{"compound": "Cs₂TlTaSe₄", "space_group": "I4̄2m, No. 121", "method": "DD-r²SCANH", "calculated bandgap energy [eV]": 3.97}
{"compound": "α-B", "space_group": "R-3m", "system": "+0.75% uniaxial strain along [11-20]", "method": "HSE06", "calculated bandgap energy [eV]": 2.22, "expt.": "unstrained B (phase not stated): band gap = 1.55 eV (298 K)"}
{"compound": "Cu₂ZnSiSe₂Te₂", "space_group": "Fmm2, No. 42", "method": "WC", "remark": "doubtful: the gap is so narrow that the bands may be crossed or inverted", "calculated bandgap energy [eV]": 0.04}
{"compound": "CaReBr₅Cl", "space_group": "P1, No. 1", "method": "r²SCANh", "remark": "not the ground state", "calculated bandgap energy [eV]": 2.46}